DFT results

At the B3LYP-D4/C-PCM with no outer waters level, [Co(C2H8N2)(OH)(H2O)2]⁺ dissolved in water (trigonal bipyramidal, quartet, ligand bound by 2 amine N; ligand, in any protonation state: ethylenediamine) shows an internuclear distance between the most positively charged H and the O bonded to it of 0.971 Å, a zero-point energy of 459.8 kJ/mol and a number of atoms directly bonded to the cobalt atom of 5. At the rev-vdW-DF2 level, SiCl* dissociation to Cl* and Si* on the Rh(111) surface shows a breaking Si-Cl bond distance at the TS of 2.60 Å, a modulus of the imaginary harmonic frequency of the transition structure on a rigid slab of 104 cm-1, a q_Bader(ads) at the TS of 0.42 e and a ΔE_ZPE‡ for the forward reaction of -0.02 eV. At the PBEsol on HSE06 geometries level, the mean line of the regular Hf atoms inside the amorphous Hf0.5Zr0.5O2 in a stack of film of Hf0.5Zr0.5O2 on SiO2-covered Si(001) (remark: one small model of the interface; the frozen core made Hf's shifts 21% too large in test molecules) shows a standard deviation of per-atom Hf 4f shifts in the initial-state approximation of 0.22 eV. At the r²SCAN level, an O atom (bonded to 2 In and 2 Zn; 2.93 Å from the defect) at interstitial H (charge -1; as H on metal; nearest metals Zn at 1.7 Å, In at 1.9 Å, Zn at 2.5 Å, In at 2.9 Å and Zn at 3.2 Å) in a-In–Ga–Zn–O with cation ratio In:Ga:Zn = 1:1:4 (remark: such values missed their lab check; a learned potential made the glass; usually not the lowest form at this charge; the sign means little, as η is near 1) shows a nuclear quadrupole coupling constant C_Q of ¹⁷O of 3.39 MHz and a quadrupole asymmetry parameter η of 0.91. At the ωB97M-V//ωB97X-D3(BJ) level, the gas-phase dissociative ionization e⁻ + Te(NHMe)2 → Te(NHMe) + NHMe⁺ (rearranged) + 2 e⁻ (remark: not checked against measurements) shows a thermodynamic energy threshold E_thr at 0 K of 7.95 eV. At the HSE06-D3(BJ)//r2SCAN+rVV10 level, an inhibitor layer of butylsilane (bound by SiH3(nBu) + H* → SiC4H11* + H2) on amorphous Al2O3 with 7.2 OH per nm² (1.11 nm² cell) (remark: r2SCAN+rVV10 missed its lab check on layers' densities and losses; one patch of a glass that a learned potential made; sensitive to the site; the slab has a lower form) shows a saturation packing density, limited by available sites or by a loss of over 0.5 eV in energy gain relative to the first molecule of 3.6 molecules per nm². At the r²SCAN level, the point defect P_N in AlN (in its lowest form at each charge) (remark: not checked against measurements) shows a lowest principal value of the elastic dipole tensor for q = +2, EF = E_VBM (positive = expansive) of 4.5 eV, a middle principal elastic dipole moment at charge +2, Fermi level at VBM (sign convention: positive expands the crystal) of 18.5 eV and a highest principal component of the elastic dipole tensor, P_max (charge state +2, Fermi level at the valence band maximum, positive for expansion of the host) of 32.3 eV. According to r2SCAN+rVV10, a single W adatom on Ta(110) with In in a quarter of its top layer (remark: this method missed its lab check on metal adatoms; the added element's arrangement is assumed) has a ΔE_ads from the free atom (negative = exothermic) of -5.793 eV. At the transition-state theory on rev-vdW-DF2//r2SCAN+rVV10 level, the reaction MoOF5* + H2 → MoHOF4* + HF on amorphous TiO2 with 4.1 OH per nm², carrying the product of O-H* + MoF6 → O-MoF5* + HF (with that O pulled off the surface in the product's settled form) (1.46 nm² cell, gas at 10 Pa) (remark: not checked against measurements; one patch of a glass that a learned potential made; the adsorbed and transition states count from slightly different forms of the surface; the precursor's own reaction is doubtful; the reference surface relaxed to a lower form; the surface rearranged as it relaxed) shows a log10 of the site-normalized net reaction rate in s⁻¹ at 150 °C, with competing channels neglected of -15.7, a log10 of the site-normalized net reaction rate in s⁻¹ at 250 °C, with competing channels neglected of -12.2, a log10 of the site-normalized net reaction rate in s⁻¹ at 350 °C, with competing channels neglected of -9.8 and a log10 of the site-normalized net reaction rate in s⁻¹ at 450 °C, with competing channels neglected of -8.0. At the HSE06 on r2SCAN geometries level, an O atom (bonded to 3 In and 1 Zn; 3.33 Å from the defect) at interstitial H (charge +1; as a hydroxyl; nearest metals In at 2.6 Å, In at 2.7 Å, In at 2.7 Å, In at 2.8 Å and In at 3.0 Å) in amorphous indium zinc oxide with an atomic In:Zn ratio of 5:1 (remark: such values missed their lab check; a learned potential made the glass) shows a nuclear quadrupole coupling constant C_Q of ¹⁷O of 3.86 MHz. At the rev-vdW-DF2//r2SCAN+rVV10 level, the reaction BH3(g) → BH2* + H* (dissociative adsorption; BH2 goes to the C atom and H to the Si atom) at two bonded surface atoms (bare Si and bare C) on otherwise H-covered 4H-SiC(11-20) (1.07 nm² cell) (remark: not checked against measurements; the adsorbed state is at another site) shows an adsorption energy before reaction (negative if bound) of -0.90 eV. At the r2SCAN-D4//ωB97X-D3(BJ) level, the gas-phase electron-impact dissociative ionization e + ZrF4 → ZrF3⁺ + F + 2e (remark: not checked against measurements) shows a thermodynamic energy threshold E_thr at 0 K of 14.56 eV. At the ωB97M-V/SMD//B3LYP-D4 level, the fourth transition state in the aqueous cleavage of the Si-O bond of Si(OH)F2-OSiH3 (a cluster model of SiO2) by HF2⁻ (6 further explicit waters, etchant at 1 mol/L, associative path; at this point: Si-O breaks) shows a Si–O(leaving group) Wiberg bond index of 0.12, a net atomic charge of the silicon centre from intrinsic atomic orbitals of 2.01 e and a partial charge on the leaving oxygen from intrinsic atomic orbital analysis of -0.87 e. According to RPBE//r2SCAN+rVV10, the reaction H(g) + H* → H2(g) (abstraction by a radical) at a surface Ge atom next to Ge on hydrogen-passivated silicon (001) surface with 2×1 periodicity (2.36 nm² cell) (remark: not checked against measurements) has an energy of the separated products relative to the separated reactants of -1.56 eV, a reaction energy ΔE, separated reactants → adsorbed products (before desorption) of -1.56 eV and a desorption energy of the volatile product of 0.00 eV. At the r²SCAN level, the 11 non-hydroxyl O atoms (those within 4 Å of the defect) at interstitial H (charge -1; as a hydroxyl; nearest metals Zn at 2.6 Å, Zn at 2.7 Å, In at 2.7 Å, Ga at 3.1 Å and Ga at 3.3 Å) in amorphous InGaZnO4 (a-InGaZnO4) (remark: not checked against measurements; a learned potential made the glass; metals trap two of the electrons, and in HSE06 such forms are almost never as stable as charge +1; includes a lasting rearrangement of the glass; without the cell's charged background, about 0.2 eV higher per unit of positive charge) shows an average defect-induced change in the initial-state O 1s binding energy of the same atoms of 0.04 eV. At the transition-state theory on rev-vdW-DF2//r2SCAN+rVV10 level, the reaction benzotriazole → C6H4N3* + H* (by C-H scission) on Ru(0001) (clean surface) (1.01 nm² cell, gas at 10 Pa) (remark: this method missed its lab check on sticking probabilities; assumes that the H is carried off; with estimated vibrations) shows a log10 of the site-normalized net reaction rate in s⁻¹ at 150 °C, with competing channels neglected of 3.2, a log10 of the site-normalized net reaction rate in s⁻¹ at 250 °C, with competing channels neglected of 4.3, a log10 of the site-normalized net reaction rate in s⁻¹ at 350 °C, with competing channels neglected of 4.3 and a log10 of the site-normalized net reaction rate in s⁻¹ at 450 °C, with competing channels neglected of 4.3.